{"compound": "clean Ru(0001) surface", "system": "C atom (in C2H5; bonded to 2 H and C, and to 3 Ru of the surface; one of 2 alike) of the adsorbed product of the step ZnEt* → Zn* + Et* (earlier: ZnEt2 dissociates at its bond to Et), coverage 0.99 per nm²", "method": "r2SCAN ΔSCF on r2SCAN+rVV10 geometries", "remark": "its lab check passed, but had no case like this; the product may have lower forms", "EB(C 1s) (EF = 0, calibrated to one experimental line) [eV]": 284.43}
{"compound": "bare, unpassivated amorphous InGaZnO4", "system": "C atom (bonded to O and W, and to O of the surface) of intact adsorbed W(CO)6, coverage 0.86 per nm²", "method": "PBEsol ΔSCF on r2SCAN+rVV10 geometries", "remark": "its lab check passed, but had no case like this; one small patch, and a learned potential made the glass; a bond of the surface opens; less sure, as electrons probably drifted into a level that the hole pulls down", "C 1s XPS binding energy referred to the vacuum level of the surface before adsorption and calibrated to a single measured peak [eV]": 293.55}
{"compound": "am-SiO2 with a surface OH concentration of 4.1 per nm²", "system": "C atom (bonded to H, C and N; one of 2 alike) of intact adsorbed 1,3-dimethylimidazol-2-ylidene, coverage 0.69 per nm²", "method": "HSE06 ΔSCF on r2SCAN+rVV10 geometries", "remark": "its lab check passed, but had no case like this; one small patch, and a learned potential made the glass; the surface is metastable, as it has a lower form; at best metastable, as a reacted form is lower", "C 1s XPS binding energy referred to the vacuum level of the surface before adsorption and calibrated to a single measured peak [eV]": 292.19}
{"compound": "Mo(110), with half a layer of O in threefold hollows (2×1)", "system": "C atom (bonded to 3 H and N; one of 8 alike) of intact adsorbed Sn(NMe2)4, coverage 0.89 per nm²", "method": "RPBE ΔSCF on r2SCAN+rVV10 geometries", "remark": "its lab check passed, but had no case like this; the hole is probably overscreened in this small cell; a charge-transfer final state, so the main line may lie higher", "EB(C 1s) (EF = 0, calibrated to one experimental line) [eV]": 285.90}
{"compound": "clean Rh(111) surface", "system": "C atom (bonded to H and 2 C, and to Rh of the surface; one of 3 alike) of intact adsorbed pyridine, coverage 1.01 per nm²", "method": "r2SCAN ΔSCF on r2SCAN+rVV10 geometries", "remark": "its lab check passed, but had no case like this", "EB(C 1s) (EF = 0, calibrated to one experimental line) [eV]": 284.17}
{"compound": "bare α-Al2O3(0001)", "system": "C atom (in CH3; bonded to 3 H, and to Al of the surface; one of 2 alike) of reacted AlMe3 (split into CH3Al (on O) and 2 × CH3 (on Al)), coverage 0.73 per nm²", "method": "r2SCAN ΔSCF on r2SCAN+rVV10 geometries", "remark": "its lab check passed, but had no case like this; other products may be lower", "C 1s XPS binding energy referred to the vacuum level of the surface before adsorption and calibrated to a single measured peak [eV]": 287.63}
{"compound": "clean Si(100)-p(2×2) with buckled dimers", "system": "C atom (bonded to H and 2 C, and to Si of the surface; one of 2 alike) of intact adsorbed thiophene, coverage 0.85 per nm²", "method": "r2SCAN ΔSCF on r2SCAN+rVV10 geometries", "remark": "its lab check passed, but had no case like this", "C 1s XPS binding energy referred to the vacuum level of the surface before adsorption and calibrated to a single measured peak [eV]": 289.21}
{"compound": "am-HfO2 with a surface OH concentration of 6.7 per nm²", "system": "C atom (in C11H24HfN3; bonded to 3 H and N; one of 6 alike) of reacted HfCp(NMe2)3 (split into C9H17HfN2 (on O) and C2H7N (with H from the slab, with no bond to the surface)), coverage 0.84 per nm²", "method": "PBEsol ΔSCF on r2SCAN+rVV10 geometries", "remark": "its lab check passed, but had no case like this; one small patch, and a learned potential made the glass; other products may be lower", "C 1s XPS binding energy referred to the vacuum level of the surface before adsorption and calibrated to a single measured peak [eV]": 289.30}
{"compound": "clean Co(0001) surface", "system": "C atom (in C6H15NSi; bonded to H, N and 2 C; one of 2 alike) of reacted SiH3(NiPr2) (split into C6H15NSi (on Co) and 2 × H (on Co)), coverage 1.19 per nm²", "method": "PBEsol ΔSCF on r2SCAN+rVV10 geometries", "remark": "its lab check passed, but had no case like this; other products may be lower; the hole is probably overscreened in this small cell", "EB(C 1s) (EF = 0, calibrated to one experimental line) [eV]": 285.97}
{"compound": "Ir(111)-(2×2) with 0.25 ML of O in fcc sites", "system": "C atom (bonded to O and Co, and to O of the surface) of intact adsorbed CoCp(CO)2, coverage 0.98 per nm²", "method": "r2SCAN ΔSCF on r2SCAN+rVV10 geometries", "remark": "its lab check passed, but had no case like this; partly dissociated, with a bond stretched by over 18%; at best metastable, as a reacted form is lower; a bond of the surface opens", "EB(C 1s) (EF = 0, calibrated to one experimental line) [eV]": 286.20}
{"compound": "gaseous N,N'-di-tert-butylacetamidine (HtBu-amd)", "system": "C atom (bonded to 3 H and C; C-C 1.52 Å), isolated molecule", "method": "RPBE ΔSCF on r2SCAN+rVV10 geometries", "C 1s photoelectron peak position on a vacuum-referenced binding-energy scale calibrated with one experimental line [eV]": 290.50, "shift in C 1s core ionisation energy relative to carbon attached to 4 H in CH4 gas [eV]": -0.34}
{"compound": "clean W(110) surface", "system": "C atom (in C8H10O2Ru; bonded to O and Ru, and to 3 W of the surface; C-O 1.31 Å, C-Ru 2.03 Å, C-surface W 2.19 to 2.33 Å) of reacted tricarbonyl(2,3-dimethylbutadiene)ruthenium (split into C8H10O2Ru (on W) and CO (on W)), coverage 0.88 per nm²", "method": "RPBE ΔSCF on r2SCAN+rVV10 geometries", "remark": "its lab check passed, but had no case like this; other products may be lower", "EB(C 1s) (EF = 0, calibrated to one experimental line) [eV]": 284.88}
{"compound": "bare RuAl (110) substrate", "system": "C atom (in C4O4W; bonded to O and W; one of 3 alike) of reacted W(CO)6 (split into C4O4W (on Al and Ru) and 2 × CO (on Ru)), coverage 1.00 per nm²", "method": "RPBE ΔSCF on r2SCAN+rVV10 geometries", "remark": "its lab check passed, but had no case like this; other products may be lower", "EB(C 1s) (EF = 0, calibrated to one experimental line) [eV]": 285.05}
{"compound": "bare NiAl (110) substrate", "system": "C atom (bonded to H and 2 C; one of 5 alike) of intact adsorbed aniline, coverage 1.08 per nm²", "method": "PBEsol ΔSCF on r2SCAN+rVV10 geometries", "remark": "its lab check passed, but had no case like this", "EB(C 1s) (EF = 0, calibrated to one experimental line) [eV]": 284.68}
{"compound": "bare monoclinic-phase ZrO2 (-111) substrate", "system": "C atom (in C9H24HfN3; bonded to 3 H and N; one of 3 alike) of the adsorbed product of the step Hf(NEtMe)4 → Hf(NEtMe)3* + NEtMe*, coverage 0.75 per nm²", "method": "r2SCAN ΔSCF on r2SCAN+rVV10 geometries", "remark": "its lab check passed, but had no case like this; the product may have lower forms", "C 1s XPS binding energy referred to the vacuum level of the surface before adsorption and calibrated to a single measured peak [eV]": 290.57}
{"compound": "gaseous bis(tert-butylimido)bis(dimethylamido)molybdenum (Mo(NtBu)2(NMe2)2)", "system": "C atom (bonded to N and 3 C; one of 2 alike), isolated molecule", "method": "r2SCAN ΔSCF on r2SCAN+rVV10 geometries", "remark": "its lab check passed, but lacked some of these elements", "C 1s photoelectron peak position on a vacuum-referenced binding-energy scale calibrated with one experimental line [eV]": 290.99, "shift in C 1s core ionisation energy relative to carbon attached to 4 H in CH4 gas [eV]": 0.15, "initial-state contribution to the carbon 1s chemical shift from carbon with 4 bonded hydrogen neighbours in CH4 vapour [eV]": 1.74, "core-hole screening part of the C 1s CLS relative to C coordinated to 4 H in an isolated CH4 molecule [eV]": -1.59}